First-principles data

Compound, Space group, Method, Remark, Result
Pb3MgSe2Te2, R3m, r2SCAN meta-GGA, -, hole mass (harmonic mean over directions) 0.183 m_e
In2CdSiO6, R-3, DFT-LDA, -, hole mass (harmonic mean over directions) 1.540 m_e
IrGaS, Pmn21, GAM, -, hole mass (harmonic mean over directions) 1.169 m_e; shear modulus (Hill average) 61.98 GPa; Young's modulus (Hill average) 148.2 GPa; Poisson's ratio (Hill average) 0.196; longitudinal speed of sound in a polycrystal 4.171 km/s
Rb2CaZnF6, Fm-3m, DFT (PBEsol), doubtful, hole mass (harmonic mean over directions) 1.967 m_e
tetragonal scheelite lutetium niobate, -, r2SCAN meta-GGA, -, hole mass (harmonic mean over directions) 2.060 m_e
Zn4MgS5, R-3m, mBEEF, -, hole mass (harmonic mean over directions) 0.614 m_e
Al3As2Sb, P31m, DFT (PBEsol), -, hole mass (harmonic mean over directions) 0.248 m_e; shear modulus (Hill average) 33.81 GPa; Young's modulus (Hill average) 86.37 GPa; elastic constant C11 114.2 GPa; elastic constant C12 44.76 GPa
PtGeS, P213, r2SCAN meta-GGA, -, hole mass (harmonic mean over directions) 0.341 m_e; highest zone-centre vibration of the computed cell 352.5 cm⁻¹
ZnAgSbO4, I-4, r2SCAN meta-GGA, doubtful, hole mass (harmonic mean over directions) 3.294 m_e
InAsS4, I-4, DFT (PBEsol), doubtful, hole mass (harmonic mean over directions) 0.889 m_e
YAcRb2S4, P2/m, rMGGAC, -, hole mass (harmonic mean over directions) 0.821 m_e
ZnHgMg2TeS3, Cm, r2SCAN meta-GGA, -, hole mass (harmonic mean over directions) 0.448 m_e; highest zone-centre vibration of the computed cell 339.6 cm⁻¹; energy of mixing from Mg2HgZnS4 and Mg2HgZnTe4 in the I-42m structure 27.72 meV/atom
FrCsRb2Pt2H4, Amm2, r2SCAN meta-GGA, doubtful, hole mass (harmonic mean over directions) 1.120 m_e
CdCu2SiSTe2Se, Cm, EV93, doubtful, hole mass (harmonic mean over directions) 0.381 m_e
Li2RbF3, Immm, r2SCAN meta-GGA, doubtful, hole mass (harmonic mean over directions) 2.307 m_e
VMnAl2, F-43m, HISS, doubtful, hole mass (harmonic mean over directions) 0.374 m_e